DFT results

| Crystal | System | Theory | Remark | Scatter (1σ) of the core-level Zn 2p binding-energy shift (over 12 sites where that is Zn) [eV] |
|---|---|---|---|---|
| amorphous In-Ga-Zn oxide (In:Ga:Zn = 2:1:1) | metal atom (of those within 4 Å) whose 1s level changes most at an O vacancy (charge +2) | LAK ΔSCF on r2SCAN geometries | not checked against measurements; a learned potential made the glass; some sites aren't minima in HSE06; most sites include a lasting rearrangement of the glass | 0.28 |